formula, space group, case, theory, mean atomic volume [Å3/atom]
BaSrCa4P2Bi2, I4mm, -, MS2, 36.4
In2Ga3N5, Cm, -, PET-OMat-S (machine-learned potential), 13.4
TiV2NbO8, P2/m, at 2.5 GPa, r²SCAN, 10.5
Cd4Se3Te, Cm, under biaxial strain of +1.2% in the (100) plane, r²SCAN, 30.9
BeAs2, C2/c, -, MACE-MPA-0 (machine-learned potential), 19.5
IrAuCu4, Pmmm, -, GGA-PBEsol, 12.8
Ru2MoAl7Co, Cm, -, HISS, 13.9
Cu2CdHfSe4, P1, -, r²SCAN, 24.6